Simulation summary

Compound	System	Method	Remark	Decadic logarithm of the uptake rate ratio r(Mo(110))/r(HfO₂) at 150 °C	Decadic logarithm of the uptake rate ratio r(Mo(110))/r(HfO₂) at 250 °C	Decadic logarithm of the uptake rate ratio r(Mo(110))/r(HfO₂) at 350 °C
bare molybdenum(110) versus amorphous HfO₂, OH coverage 6.7 nm⁻²	initial uptake of tetrakis(dimethylamido)hafnium after the inhibitor 3-hexyne (100 Pa; a layer with a one-molecule gap in each cell wherever it stays), precursor at 10 Pa	transition-state theory on rev-vdW-DF2//r2SCAN+rVV10 (no better than guessing on published processes)	this method missed its lab check on sticking probabilities; first steps on ideal surfaces, not a film's selectivity; one patch of a glass that a learned potential made; this approach missed its lab check on selectivity; uptake on Mo(110) is rough	-8.7	-9.0	-8.9